- tetragonal Pt3Ni3Sn2 (P-4m2), -2.4% axial strain along [110] at fixed cross-section: DFT-PBEsol theoretical electronic band gap 0.00 eV
- L10 FeNi, at p = 1.5 GPa: SCAN net spin moment 1.75 μB per atom; vs lab value: Fe0.5Ni0.5 (alloy, Fm-3m) at ambient pressure: saturation moment per atom = 1.56 μB (single crystal, 300 K, disordered, volume magnetization)